Computed values

r²SCAN run on orthorhombic MgGa6Sn intermetallic (Amm2, No. 38) finished: plasma frequency = 8.35 eV, root-mean-square Fermi velocity = 11.8 ×10⁵ m/s, ρλ = 8.78 ×10⁻¹⁶ Ω m², smallest intraband plasma frequency = 7.44 eV, maximum plasma frequency = 8.80 eV, ρλ along the most favorable axis = 7.97 ×10⁻¹⁶ Ω m²
r²SCAN run on Zr3TiIn2 (Cmmm) finished: net magnetic moment μ = 0.00 μB/atom